- BaPtGaSnGe (space group Aem2): optB88-vdW (remark: doubtful: it includes the strain energy of another functional's geometry) energy of formation -0.70 eV/atom
- TaCuAl6 (space group P4/mmm), neutral Al vacancy (next to 8 Al and 4 Ta), 32-atom cell: r2SCAN density of states within about 0.4 eV of the Fermi level 0.475 states/eV per atom
- Heusler MnCo2Si: PBEsol density of states within about 0.4 eV of the Fermi level 0.383 states/eV per atom, spin polarisation near the Fermi level 61.63 %, largest spin moment on one atom 2.934 μB; vs measured: ordered moment = 3.6 μB (L21, for Mn)
- InGa2AlP4 (space group Amm2), neutral P antisite on the Ga site (site 1 of 2), calculated in a cell of 32 atoms: DD-r2SCANH calculated widest gap near the Fermi level 0.490 eV, calculated gap between filled and empty levels 0.000 eV, net spin moment of the cell 0.000 μB, largest spin moment on one atom 0.000 μB
- TiCoSn (11-20) (space group P63/mmc), d_slab = 8.8 Å: r2SCAN+rVV10 density of states within about 0.2 eV of the Fermi level 1.004 states/eV per atom
- Rh9Co2Zn (space group P4/mmm), neutral O interstitial, 48-atom cell: HSE06 largest spin moment on one atom 2.452 μB
- Cs2SrMnBr6 (space group P-3m1), (10-10) surface, 13.3 Å film: PBEsol surface energy 0.07 J/m2
- Zr2VN2 (110) (space group C2/m), d_slab = 4.1 Å: BEEF-vdW density of states within about 0.2 eV of the Fermi level 0.644 states/eV per atom
- Hf2NiCu3Al2 (space group P3m1): HSE06 density of states within about 0.4 eV of the Fermi level 0.316 states/eV per atom
- Mn4C (space group Pm-3m): PBEsol (remark: doubtful: a reported test of magnetic order or of stability may not show what is said of it) largest spin moment on one atom 3.136 μB
- TaNbCSe2 (space group P3m1), isolated sheet, number of layers: 3: rev-vdW-DF2 density of states within about 0.2 eV of the Fermi level 0.225 states/eV per atom
- Ta4Rh (space group I4/m), (110) surface, 15.1 Å film: r2SCAN+D3(BJ)-ATM work function 4.05 eV
- Ni6BSn2 (space group Fm-3m), neutral B antisite on the Ni site, 36-atom supercell, elemental reference states: LDA (remark: doubtful: it includes the strain energy of another functional's geometry) defect formation energy 1.25 eV
- PbTi2SnO6 (space group Amm2), neutral Sn interstitial, 30-atom cell, from the pure elements: LDA (remark: doubtful: it includes the strain energy of another functional's geometry) defect formation energy 4.74 eV
- HgCdSTe (space group R3m), As atom occupying a S lattice site, 1/7 substitution: PBEsol calculated gap between filled and empty levels 0.000 eV
- Al2NP (space group P-4m2), Ge atom occupying a N lattice site, 1/8 substitution: LDA density of states within about 0.4 eV of the Fermi level 0.108 states/eV per atom
- NaAgF2 (space group C2/m): r2SCAN volume 15.0 Å³/atom
- CdIn2O4 (space group I41/amd), Nb atom occupying an In lattice site, 1/8 substitution: MACE-MPA-0 (machine-learned potential) substitution energy -1.83 eV
- Y2PtTe (space group R-3m): PBEsol volume 26.1 Å³/atom
- Be2H3BO5 (space group P1): rVV10 energy of formation -2.11 eV/atom
- FeIr2 (space group C2/c), neutral Ir vacancy (next to 4 Fe and 8 Ir), 48-atom cell, Fe-rich: r2SCAN defect formation energy 1.65 eV
- stannite Cu2MnGeSe4, Ag atom occupying a Cu lattice site, 1/8 substitution: PBEsol substitution energy 0.34 eV
- Cs2Li3I5 (space group C2/m), Te substituting for I (3-fold site), 6.67% Te: r2SCAN net spin moment of the cell 1 μB, largest spin moment on one atom 0.508 μB
- PtPd2Te3Se3 (space group R3), isolated sheet, number of layers: 2: r2SCAN+rVV10 (remark: doubtful) work function 4.52 eV
- SnPtO4 (space group Cmmm): HSE06 calculated band gap 1.49 eV
- TiMoSTe3 (space group P3m1), vanadium atom occupying a Ti lattice site, 1/4 substitution: r2SCAN+rVV10 (remark: doubtful: the moment doesn't fit the electron count, so bands are partly filled on this k-mesh) net spin moment of the cell 1.889 μB, largest spin moment on one atom 1.518 μB
- D019 WCo3 (space group P63/mmc), Ti atom occupying a W lattice site, 1/6 substitution: vdW-DF-cx (remark: doubtful: it includes the strain energy of another functional's geometry) substitution energy -1.02 eV
- Ta3Ti2VC6 (space group P-1), neutral H interstitial, 24-atom cell: r2SCAN+SOC density of states within about 0.4 eV of the Fermi level 0.306 states/eV per atom
- BaV2F12 (space group P1): HISS calculated smallest direct gap 5.818 eV
- FrRbCu2Te2 (space group Cm): r2SCAN lattice constant a 14.49 Å, lattice constant b 4.380 Å, lattice constant c 6.780 Å, density 5.476 g/cm³, mean distance to the nearest neighbour 2.844 Å, β of the conventional cell 103.3 °
- Rb2LiRhH6 (space group P-3m1): PET-OMat-S (machine-learned potential) bulk modulus 14 GPa
- Ti3Nb3Ta2C6 (space group Pm): HSE06 density of states within about 0.4 eV of the Fermi level 0.311 states/eV per atom, energy of mixing from Ti3TaC3 and Nb3TaC3 in the Cmcm structure -12.61 meV/atom